Calculated properties

We ran a search for surface states (r2SCAN) on cubic WBa₃O₆ (Fm3̄m) (face: (1 1 0), atoms: as cut) and found that its calculated surface bandgap Eg is 0.46 eV.
We ran a search for surface states (r2SCAN) on IrSbS (Pca21) (face: (1 0 0)) and found that its calculated surface bandgap Eg is 0.38 eV.
We ran a search for surface states (r2SCAN) on monoclinic Sr₃Li₄Ge₂N₆ (C2/m) and found that its calculated surface bandgap Eg is 1.82 eV.
We ran a search for surface states (r2SCAN+rVV10) on rhombohedral Ag₃YTe₃ (R3̄) (face: (1 0 1)) and found that its calculated surface bandgap Eg is 1.38 eV.
When scheelite-type ZrGeO₄ (face: (0 0 1), atoms: as cut) is calculated with a search for surface states (r2SCAN), the calculated surface bandgap Eg is 4.21 eV.
When triclinic Ta₂Bi₄O₁₁ (P1̄) (face: (0 0 1)) is calculated with a search for surface states (r2SCAN), the calculated surface bandgap Eg is 3.26 eV.
When tetragonal ZrMgN₂ (I4₁/amd) (face: (1 0 0)) is calculated with a search for surface states (r2SCAN), the calculated surface bandgap Eg is 0.92 eV.
We ran a search for surface states (r2SCAN) on orthorhombic CaSrGe (Pnma) (face: (1 0 0), atoms: as cut) and found that its calculated surface bandgap Eg is 0.12 eV.
We ran a search for surface states (r2SCAN) on orthorhombic BeSiN₂ (Pna2₁) and found that its calculated surface bandgap Eg is 4.21 eV.
We ran a search for surface states (r2SCAN+rVV10) on orthorhombic Ba₂Ge₂Te₅ (Pna2₁) (face: (1 0 0)) and found that its calculated surface bandgap Eg is 0.93 eV.